First-principles data

orthorhombic Ca3Au (space group Pnma, no. 62), r2SCAN-relaxed structure, c < a < b by LAK -> product ρλ of resistivity and mean free path (constant mean free path, along a) 24.9 ×10⁻¹⁶ Ω m², product ρλ of resistivity and mean free path (constant mean free path, along b) 18.1 ×10⁻¹⁶ Ω m², product ρλ of resistivity and mean free path (constant mean free path, along c) 22.5 ×10⁻¹⁶ Ω m², product ρλ of resistivity and mean free path (constant mean free path, from the conductivity's mean over directions) 21.5 ×10⁻¹⁶ Ω m²
amorphous InGaZnO4 (cooled at 270 K/ps), O atom (bonded to 1 In, 1 Ga and 1 Zn; 2.71 Å from the defect) at interstitial H (charge -1; as H on metal; nearest metals Zn at 1.7 Å, In at 1.8 Å, Zn at 2.9 Å, Ga at 3.2 Å and In at 3.4 Å) by r2SCAN (remark: such values missed their lab check; a learned potential made the glass; usually not the lowest form at this charge; includes a lasting rearrangement of the glass) -> quadrupole coupling C_Q of ¹⁷O 4.11 MHz, field-gradient asymmetry η 0.72
Si dangling bond (backed by three O) with P in place of the Si near the interface of SiO2 on Si(001), distance from interface 1 into the amorphous SiO2: 3.1 Å by HSE06 (remark: one site in one model; shallow levels aren't counted) -> stable charge across the gap of Si 0.00 e
clean Si(100)-p(2×2) surface with asymmetric dimers, Si atom (bonded to 3 Cl and Si) of intact adsorbed Si2Cl6, adsorbed at an areal density of 0.85/nm² by r2SCAN ΔSCF on r2SCAN+rVV10 geometries (remark: its lab check passed, but had no case like this; at best metastable, as a reacted form is lower) -> initial-state part of the Si 2p3/2 shift (relative to the substrate's own line) 1.88 eV
La,Ta co-doped antipolar orthorhombic Pbca HfO2 with 3.12% La and 3.12% Ta on the cation sites, unstressed, disorder represented by a single Hf30LaTaO64 quasirandom cell by LDA (remark: not checked against measurements) -> energy relative to the polar Pca21 phase -19.2 meV per formula unit
monoclinic Ga2O3 (β phase, C2/m) with a substitutional Sn density of 6.3×10²⁰/cm³ (1.67% of the Ga lattice sites), periodic array of neutral dopants, site beside 6 O, at the undoped r2SCAN lattice, site symmetry m by r2SCAN (remark: not checked against measurements) -> change from spin-orbit coupling in the Fermi level's depth in the band (undoped host with as many electrons in rigid bands) 0.000 eV
formation of Si(OH)3(NH2) and SiF(OH)3 from HF and Si(OH)3(NHSi(OH)3) in an aqueous medium, 1 M undissociated species in pure water, implicit solvent only by LC-ωPBE-D3(BJ)/SMD//B3LYP-D4 (remark: checked against only a few measurements; the continuum hydrates HF too weakly) -> Gibbs energy of reaction at 25 °C -70.8 kJ/mol
As diffusion along the Σ5 (210)[001] symmetric tilt grain boundary in fcc Cu by PBEsol (remark: the same calculation in r2SCAN missed its lab check; may depend on the cell's width) -> activation energy including any defect formation (along [1-20]) 1.10 eV, activation energy in the easiest direction minus the bulk's -0.84 eV, activation energy in the easiest direction minus the bulk's, plus the segregation energy -1.48 eV
amorphous Si3N4 with surface densities of 4.3 NH2 and 4.3 NH per nm², SnCl4 adsorbed, surface cell area 1.16 nm² by r2SCAN+rVV10 (remark: one patch of a glass that a learned potential made; the slab has a lower form) -> change in the cell's dipole moment on adsorption (positive if its positive end points outward) -1.42 e Å, zero-point correction to the adsorption energy 0.07 eV, harmonic entropy of adsorption (250 °C, 1 bar) -190 J/(mol K)
amorphous mixed oxide of indium, gallium and zinc in the atomic proportions 4:2:3, O atom (bonded to 2 In and 2 Ga; 3.20 Å from the defect) at an O vacancy holding one H (charge -1; as H on metal; the missing O was bonded to 1 In, 1 Ga and 2 Zn; nearest metals In at 1.4 Å, In at 2.1 Å, In at 2.1 Å, Zn at 3.0 Å and Ga at 3.4 Å) by r2SCAN (remark: such values missed their lab check; a learned potential made the glass; metals trap two of the electrons, and in HSE06 such forms are almost never as stable as charge +1) -> quadrupole coupling C_Q of ¹⁷O 2.32 MHz, field-gradient asymmetry η 0.46
surface step TiBr2* + H* ⟶ TiBr* + HBr* on C54-type TiSi2(111) terminated by Si by r2SCAN+rVV10//rev-vdW-DF2 (remark: this method puts whole depositions too far uphill) -> reaction energy (each species adsorbed separately) 1.43 eV
clean W(110) surface, isopropoxodimethylaluminium adsorbed on a full inhibitor layer of aniline (bound by aniline → C6H6N* + ½ H2; 2.0 per nm²), surface cell area 1.48 nm² by transition-state theory on rev-vdW-DF2//r2SCAN+rVV10 (remark: not checked against measurements; with estimated vibrations) -> Arrhenius activation energy of molecular desorption (250 °C) 1.40 eV, log10 of the rate constant of molecular desorption in s⁻¹ (150 °C) 3.1, log10 of the rate constant of molecular desorption in s⁻¹ (250 °C) 6.4, log10 of the rate constant of molecular desorption in s⁻¹ (350 °C) 8.5
monoclinic HfO2 (space group P2_1/c, no. 14), gold interstitial, charge 0, spin 1/2, about C1 symmetry, nucleus: O with 4 Hf at 2.06 to 2.46 Å and 1 Au at 2.35 Å, 2.35 Å from the atom with the most spin by HSE06 (remark: this charge is never the stable one) -> net p spin on the atom (in its PAW sphere) 0.061 electrons
CHC(CF3)O_ads on iridium (211) by rev-vdW-DF2 (remark: this method missed its lab check) -> formation energy (against CH4(g), H2O(g), HF(g) and H2(g)) 4.09 eV
indium gallium oxide (amorphous, 3 In per 1 Ga), O atom (bonded to 3 In; 3.22 Å from the defect) at interstitial H (charge -1; as H on metal; nearest metals In at 1.9 Å, In at 2.0 Å, In at 3.2 Å, In at 3.4 Å and In at 3.5 Å) by r2SCAN (remark: such values missed their lab check; a learned potential made the glass; usually not the lowest form at this charge) -> quadrupole coupling C_Q of ¹⁷O 5.06 MHz, field-gradient asymmetry η 0.18
surface reaction CH3C(C)CH3* → CH3C(C)CH2* + H* on the Al-terminated γ-TiAl(110) surface by r2SCAN+rVV10//rev-vdW-DF2 (remark: not checked against measurements; the slab's lower magnetic state isn't used) -> reaction energy (each species adsorbed separately) -0.17 eV
substrate-free Hf0.5Zr0.5O2 film with a thickness of 5 cation layers, cut parallel to the (111) plane of the polar Pca21 crystal, polar direction c, Hf/Zr/Hf/Zr plane sequence, each surface loses 2 O and gains as many NH per 45 Å² cell by r2SCAN+rVV10 (remark: not checked against measurements) -> mean bond length of O bound to 4 cations (at the polarization's negative face) 2.17 Å, mean Bader charge of O bound to 4 cations (at the polarization's negative face) -1.34 e
AlN, layered hexagonal, buckling suppressed by constraint, cation-site dopants Mg (25%) and Ta (12.5%), ε_xx = ε_yy = +3% referred to the wurtzite phase's (0001) plane, one SQS realization, Al30Mg12Ta6N48 by LDA (remark: not checked against measurements) -> energy relative to the wurtzite film 18.8 meV per formula unit
a stack of WS2, MoS2 and WS2 (bottom to top) in AbA BaB AbA stacking, sites lettered from the bottom, anions in capitals, strained to a common lattice by LDA (remark: not checked against measurements) -> calculated band gap 1.01 eV
unsaturated bond on a Ga atom bonded to three N atoms, close to the interface of SiO2 on the polar faces of Al0.25Ga0.75N, 0.6 Å into the Al0.25Ga0.75N from interface 1, the metal face, (0001), of Al0.25Ga0.75N against SiO2, total charge 0, reaction: Ga• + HF → Ga-F + H by HISS (remark: one path at one site in one model; the released atom ends up bonded, not free; an end point may not be fully relaxed; the start is hardly a minimum; not checked against measurements) -> energy of the initial state relative to the neutral dangling bond alone and HF in the gas -0.49 eV
cubic RuTi (space group Pm-3m, no. 221), tungsten replacing titanium by RPBE on r2SCAN geometries (remark: not checked against measurements) -> solution energy (against bulk W and bulk Ti) 1.71 eV
cyclo[CH2CH2CH2CHCH](a) → cyclo[CH2CH2CHCHCH](a) + H(a) step on an Al3Ta(110) slab with Al termination by harmonic transition-state theory on r2SCAN+rVV10//rev-vdW-DF2 (remark: the same calculation in rev-vdW-DF2 missed its lab check on barriers; a lower minimum than the products' lies just after the saddle) -> log10 of the backward rate constant in s⁻¹ (300 °C, per site at unit coverages) 4.7
the gas-phase dissociative electron attachment e⁻ + SiCl2(NMe2) → SiCl(NMe2) + Cl⁻ by CCSD(T)//ωB97X-D3(BJ) (remark: not checked against measurements) -> thermochemical threshold energy at 0 K -0.92 eV
monoclinic (P21/c) HfO2 with Sc on 12.5% of the cation sites and Nb on 12.5% of the cation sites, stress-free, one quasi-random Hf24Sc4Nb4O64 cell by HSE06 -> mean static permittivity (at fixed strain) 18.7, lowest principal static permittivity (at fixed strain) 15.4, middle principal static permittivity (at fixed strain) 19.4, highest principal static permittivity (at fixed strain) 21.4
the gas-phase ion-pair formation e⁻ + SnH3(NiPr2) → SnH3⁻ + NiPr2⁺ (rearranged) + e⁻ by ωB97M-V//ωB97X-D3(BJ) (remark: not checked against measurements) -> thermochemical threshold energy at 0 K 5.73 eV
amorphous SiO2 film surface with an areal OH density of 4.1/nm², bis(ethylcyclopentadienyl)ruthenium adsorbed on a full inhibitor layer of acetic acid (bound by AcOH + OH* → C2H3O2* + H2O; 3.4 per nm²), surface cell area 1.45 nm² by transition-state theory on rev-vdW-DF2//r2SCAN+rVV10 (remark: not checked against measurements; one patch of a glass that a learned potential made; the slab has a lower form; with estimated vibrations) -> Arrhenius activation energy of molecular desorption (250 °C) 0.63 eV, log10 of the rate constant of molecular desorption in s⁻¹ (150 °C) 10.7, log10 of the rate constant of molecular desorption in s⁻¹ (250 °C) 12.2
Ru(0001), with a quarter layer of O in hcp hollows (2×2), Zn atom (in C2H5Zn; bonded to C, and to 3 Ru of the surface) of the adsorbed product of the step ZnEt2 → ZnEt* + Et*, coverage 0.99 per nm² by r2SCAN ΔSCF on r2SCAN+rVV10 geometries (remark: not checked against measurements; the product may have lower forms) -> core-level Zn 2p3/2 binding-energy shift (relative to Zn bonded to 2 C in gaseous ZnEt2, after adding the adsorbate-free surface's work function) -2.13 eV, initial-state part of the Zn 2p3/2 shift (relative to Zn bonded to 2 C in gaseous ZnEt2, after adding the adsorbate-free surface's work function) 0.89 eV, final-state (screening) part of the Zn 2p3/2 shift (relative to Zn bonded to 2 C in gaseous ZnEt2, after adding the adsorbate-free surface's work function) -3.02 eV
gaseous Rh(CO)(NO), name: carbonyl(nitrosyl)rhodium by B2GP-PLYP-D3(BJ)//ωB97X-D3(BJ) (remark: not checked against measurements; the double hybrid and the other functionals disagree; spin-contaminated) -> adiabatic ionization energy 9.43 eV
SiH2Cl adsorbed on Si-terminated tetragonal WSi2(112) by rev-vdW-DF2 -> net Bader charge on the adsorbate -0.06 e, work function change on adsorption (one adsorbate per 1.24 nm²) 0.12 eV, highest harmonic wavenumber of the adsorbate 2148 cm-1
tetragonal CuAl2 (space group I4/mcm, no. 140), freestanding 1.84 nm (110) film, 17 atomic layers, Al termination on both faces, as-cut d_12 = 1.35 Å to the subsurface Al layer, ordered H overlayer on the top face, coverage 4.9 atoms nm⁻² by RPBE on rescaled r2SCAN geometries (remark: this method missed its lab check on elements' work functions) -> work function (mean of the top and bottom faces) 4.23 eV
Ta((CH3)3CN)(N(CH3)2)N adsorbed on N-terminated ε-TaN(10-11) by r2SCAN+rVV10//rev-vdW-DF2 (remark: the same calculation in rev-vdW-DF2 missed its lab check) -> formation energy (against Ta(s), CH4(g), NH3(g) and H2(g)) 0.54 eV
indium zinc oxide (amorphous, 1 In per 2 Zn), In atom (with a share of the trapped electrons; neighbours O at 2.16, 2.16, 2.16 and 2.25 Å; nearest metal Zn at 2.87 Å; 1.77 Å from the defect) at an O vacancy (charge 0; the missing O was bonded to 2 In and 2 Zn; nearest metals Zn at 1.7 Å, In at 1.8 Å, In at 2.1 Å, Zn at 2.9 Å and Zn at 3.5 Å) by HSE06 on r2SCAN geometries (remark: such values missed their lab check, which had only other elements; a learned potential made the glass; it may ionize in a larger cell) -> quadrupole coupling C_Q of ¹¹⁵In 167 MHz, field-gradient asymmetry η 0.26